formula; space group; method; in-plane effective mass of holes [m0]; mdh* [m0]; effective density of states at the valence band edge at room temperature [per cm³]; ΔE to next VB (same spin) [eV]; separation of the valence-band edges of the two spin channels [eV]
Cl12 Mn5 V1; C2/m, no. 12; r2SCAN+U+rVV10; 21; 19; 2.1e+21; 0.00; 1.14
KMoH2Cl8; P-1; r2SCAN+U+rVV10; 5.4; 6.7; 4.3e+20; 0.31; 0.45
C6H8CuN10O2; P21/c; r2SCAN+rVV10; 4.0; 5.0; 2.8e+20; 0.04; 0.20
Cl6 Mn1 Y1; C2, no. 5; r2SCAN+U+rVV10; 3.0; 2.0; 7.2e+19; 0.82; 0.89
Ag1 P2 Se6 V1; P1, no. 1; r2SCAN+rVV10; 1.1; 1.3; 3.7e+19; 0.24; 0.14
C10H12CuN2O8S2; P21/c; r2SCAN+rVV10; 6.6; 6.5; 4.2e+20; 0.00; 0.07
C32H28Cu2N4O12; P-1, no. 2; r2SCAN+rVV10; 19; 8.3; 6e+20; 0.00; 0.09
Cl5 In2 V1; Imm2, no. 44; r2SCAN+U+rVV10; 1.6; 0.72; 1.5e+19; 0.33; 0.59